Simulation summary

[DFT (PBEsol)] In5Cl3I2 (C2/m, monoclinic), (100) face, film thickness 6.3 Å: surface energy γ = 0.1 J/m2
[DFT-LDA] Ti3Mo2Al (P4/mmm), (110) surface, 9.1 Å film (remark: doubtful: it includes the strain energy of another functional's geometry): surface energy γ = 2.4 J/m2
[PET-OMat-S (machine-learned potential)] V3C2 (R-3c), (0001) surface, 6.8 Å film: surface energy γ = 3.1 J/m2
[HSE03] BaSrTe2 (R-3m), (10-10) surface, 8.3 Å film (remark: doubtful: it includes the strain energy of another functional's geometry): surface energy γ = 0.7 J/m2
[SevenNet-l3i5 (machine-learned potential)] CrIr5 (P-62m, hexagonal), (10-10) face, film thickness 8.1 Å: surface energy γ = 3.1 J/m2
[PBEsol+U] Ruddlesden-Popper Sr2TiO4, (001) face, film thickness 12.5 Å (remark: doubtful: it includes the strain energy of another functional's geometry): surface energy γ = 0.7 J/m2
[r²SCAN+SOC] TaRh2 (Cmcm, orthorhombic), (001) face, film thickness 9.7 Å (remark: doubtful: it includes the strain energy of another functional's geometry): surface energy γ = 2.7 J/m2
[DFT (PBEsol)] AgGeSiP3 (Cm), (010) surface, 3.8 Å film: surface energy γ = 0.6 J/m2